Calculated properties

Formula & Space group & Case & Functional & Median heat-carrier MFP [nm] & Median group velocity of heat-carrying phonons [km s⁻¹] & Median relaxation time τ of the heat carriers [ps] \\
\hline
NbFeRuAl & F-43m & at 600 K & r²SCAN & 36 & 3.6 & 8.3 \\